First-principles data

Li1 Ru1 Sn4 (I4/mcm)
functional: DFT (PBEsol)
density of states within about 0.4 eV of the Fermi level: 0.356 states/eV per atom

BaSrZr2O6 (P4/mmm), at 12 GPa
functional: MACE-MPA-0+D3(BJ) (machine-learned potential)
volume: 13.9 Å³ per atom

MoPd2NiGe2 (P-4m2)
functional: MACE-MPA-0 (machine-learned potential)
lowest optical phonon at the zone centre (negative if imaginary): 60.44 cm⁻¹

Al2 As1 Sb1 (P3m1)
functional: DFT (PBE)
bulk modulus: 56 GPa

Ti1 W6 (Fmmm)
functional: DFT (r2SCAN)
density of states within about 0.2 eV of the Fermi level: 0.569 states/eV per atom

Bi2 Ge1 Te4, atomically thin sheet, +2% uniaxial strain along the shortest lattice vector, other dimensions fixed
functional: DFT (PBEsol)
remark: doubtful
ionization energy: 4.69 eV

WMoN2Br2 (P-6m2)
functional: SevenNet-l3i5 (machine-learned potential)
remark: doubtful: it includes the strain energy of another functional's geometry
formation energy: 0.43 eV per atom

Al2 Ga1 In1 N4 (P-42m), at 5 gigapascals
functional: DFT (PBE)
volume: 11.8 Å³ per atom

Al1 Co1 Cu1 (Pm), at 2.5 gigapascals
functional: DFT (PBE)
magnetic moment: 0.18 μB per atom

Pb1 S3 Si1 (R3c), [0001] axis strained uniaxially by +1%
functional: DFT (PBEsol)
energy relative to the unstrained cell: 0.092 meV/atom
uniaxial stress, positive in tension: 0.121 GPa

Ga1 P1, [110] axis strained uniaxially by +2%
functional: PBE+D3
lowest optical phonon at the zone centre (negative if imaginary): 342.1 cm⁻¹

C1 Ta1 Ti1 (Imma), +1.5% (001) biaxial strain
functional: PET-OMAD-S (machine-learned potential)
energy relative to the unstrained cell: 1.016 meV/atom
mean in-plane stress, positive in tension: 1.389 GPa

Hf1 O8 Ti1 Zr2 (I-42m), +1.5% biaxial strain in (110), no Poisson relaxation
functional: DFT (PBEsol)
calculated band gap: 3.33 eV

Ga2Al3BP6 (P3m1)
functional: DFT (PBE)
hole mass (harmonic mean over directions): 0.326 m_e

Al3GaSb2As2 (Fmm2), -0.8% biaxial strain in the (001) plane
functional: DFT (PBE)
lattice constant a: 8.384 Å
lattice constant b: 8.399 Å
lattice constant c: 12.07 Å
density: 4.252 g/cm³
mean distance to the nearest neighbour: 2.550 Å
shortest distance from As to its first shell of neighbours: 2.515 Å

Be5 Cd1 Se6 (P3m1)
functional: PET-OMAD-S (machine-learned potential)
lowest optical phonon at the zone centre (negative if imaginary): 35.08 cm⁻¹